First-principles data

[r2SCAN+rVV10] C2H6CsF2Ga (C2/c): elastic constant (C11) = 17.8 GPa, elastic constant (C12) = 5.9 GPa, elastic constant (C13) = 6.6 GPa, elastic constant (C22) = 17.5 GPa, elastic constant (C23) = 5.0 GPa, elastic constant (C33) = 33.9 GPa
[r²SCAN] CaCuGe3 (I4mm): colour CIELAB (L*) = 80, colour CIELAB (a*) = 2, colour CIELAB (b*) = -2, colour CIELAB (C*) = 2
[r2SCAN+rVV10] Tl4U3PuSe8 (R-3m): nearest neighbours (U–Se) = 2.93 Å, nearest neighbours (Pu–Se) = 2.94 Å, nearest neighbours (Tl–Se) = 3.30 Å
[r2SCAN+rVV10 shifted to the HSE06 gap] triclinic C14H28CoN2O16P4 (P-1, no. 2): refractive index at 589 nm (nearly perpendicular to the ac plane) = 1.49, refractive index at 589 nm (at 18° from c) = 1.59, refractive index at 589 nm (at 11° from a) = 1.62
[r²SCAN] orthorhombic Cu3InS4 (Pmn2_1, no. 31): unscreened plasma energy of free electrons = 2.87 eV, least unscreened plasma energy over polarisations = 2.26 eV, lowest plasmon = 1.72 eV, width of clear window above plasmon = 0.64 eV, sunlight absorbed by an opaque piece = 58 %, daylight through a 10 nm film = 88 %
[r2SCAN+rVV10] tetragonal Ba2ZrTe2S2 (I4/mmm, no. 139): gap slope with pressure = -52.5 meV/GPa, calculated gap slope with log volume = 2.62 eV, calculated least direct gap slope with log volume = 2.62 eV, hydrostatic bulk modulus = 49.9 GPa
[r²SCAN] orthorhombic MoInSn (Fddd, no. 70): formation energy = 0.08 eV per atom
[r²SCAN] cubic Cr3RuN (Pm-3m, no. 221): states at the Fermi level = 0.93 per eV per atom